Calculated properties

## adsorbate-free Ru(0001), Ta atom (in C8H24N4Ta; bonded to 4 N, and to 3 Ru of the surface) of the adsorbed product of the step Ta(NMe2)5 → Ta(NMe2)4* + NMe2*, coverage = 0.99/nm2
r2SCAN ΔSCF on r2SCAN+rVV10 geometries results
remark: its lab check passed, but had no case like this; its calibration, in a metal, may not carry over; the product may have lower forms; less sure for a transition metal in a compound
binding energy of the Ta 4f7/2 photoemission line (zero at the Fermi level, calibrated using one measured line): 23.98 eV

## clean cubic TaN(100) in a distorted geometry, surface Ta atom (bonded to 5 N, and to O of the adsorbate; 0.5 Å below the adsorbate-free surface's top heavy atom; one of 2 alike) beside reacted H2O2 (split into 2 × OH (on Ta)), coverage = 0.65/nm2
r2SCAN ΔSCF on r2SCAN+rVV10 geometries results
remark: its lab check passed, but had no case like this; the thin slab distorts; the surface is metastable, as it has a lower form; the slab is probably too thin, so it may be 0.4 eV off; its calibration, in a metal, may not carry over; other products may be lower
binding energy of the Ta 4f7/2 photoemission line (zero at the Fermi level, calibrated using one measured line): 24.20 eV

## adsorbate-free Ta(110), surface Ta atom (bonded to H and 10 Ta, and to O of the adsorbate; level with the adsorbate-free surface's top heavy atom) beside reacted MeOH (split into CH3O (on Ta) and H (on Ta)), coverage = 0.81/nm2
PBEsol ΔSCF on r2SCAN+rVV10 geometries results
remark: other products may be lower
binding energy of the Ta 4f7/2 photoemission line (zero at the Fermi level, calibrated using one measured line): 22.19 eV
ΔBE(Ta 4f7/2) vs. the substrate peak: 0.63 eV

## bare RuAl(110), Ta atom (bonded to 5 F, and to 2 Ru and Al of the surface) of intact adsorbed TaF5, coverage 1.00 per nm²
RPBE ΔSCF on r2SCAN+rVV10 geometries results
remark: its lab check passed, but had no case like this; its calibration, in a metal, may not carry over; less sure for a transition metal in a compound
binding energy of the Ta 4f7/2 photoemission line (zero at the Fermi level, calibrated using one measured line): 25.15 eV

## (101) surface of α-cristobalite SiO2 with a single-silanol density of 4.9 nm⁻², Ta atom (in CH3Cl3Ta; bonded to C and 3 Cl, and to 2 O of the surface) of the adsorbed product of the step O-TaCl4* + AlMe3 → O-TaMeCl3* + AlMe2Cl (earlier: TaCl5 binds at O-H and loses Cl as HCl), coverage = 0.61/nm2
r2SCAN ΔSCF on r2SCAN+rVV10 geometries results
remark: its lab check passed, but had no case like this; its calibration, in a metal, may not carry over; the product may have lower forms; less sure for a transition metal in a compound
Ta 4f7/2 binding energy (referenced to the vacuum level of the adsorbate-free surface, calibrated to one measured line): 32.83 eV